Calculated properties

AgAuZn2 (Fm-3m) / r2SCAN, with independent particles / k (film, λ = 248 nm): 1.86 / n (film, λ = 248 nm): 0.92
Ca2PdGa3 (Cm) / r2SCAN, with independent particles / k (film, λ = 248 nm): 2.01 / n (film, λ = 248 nm): 1.35
Hg12Sb (Im-3) / r2SCAN, with independent particles / k (film, λ = 248 nm): 2.09 / n (film, λ = 248 nm): 0.71
Tl12Sb (Im-3) / r2SCAN, with independent particles / k (film, λ = 248 nm): 2.09 / n (film, λ = 248 nm): 0.85
Ca6Au (P21/m) / r2SCAN, with independent particles / k (film, λ = 248 nm): 0.89 / n (film, λ = 248 nm): 1.51
Sr2Ru3O8 (C2/m) / r2SCAN with the gap of HSE06, with independent particles / k (film, λ = 248 nm): 0.79 / n (film, λ = 248 nm): 2.51
sillenite Bi25FeO40 (P23) / r2SCAN+U with the gap of HSE06, with independent particles / k (film, λ = 248 nm): 0.73 / n (film, λ = 248 nm): 3.01
Ba3PdIn2 (C2/c) / r2SCAN, with independent particles / k (film, λ = 248 nm): 1.79 / n (film, λ = 248 nm): 1.14
PrMgTl (P-62m) / r2SCAN, with independent particles / k (film, λ = 248 nm): 2.47 / n (film, λ = 248 nm): 1.36
Pr3Mg2Ga9 (Immm) / r2SCAN, with independent particles / k (film, λ = 248 nm): 2.83 / n (film, λ = 248 nm): 1.13
Sc2C (P-3m1) / r2SCAN+D4, with independent particles / k (film, λ = 248 nm): 1.86 / n (film, λ = 248 nm): 1.80
MnVO4 (Cmcm) / r2SCAN with the gap of HSE06, with independent particles / k (film, λ = 248 nm): 0.37 / n (film, λ = 248 nm): 2.74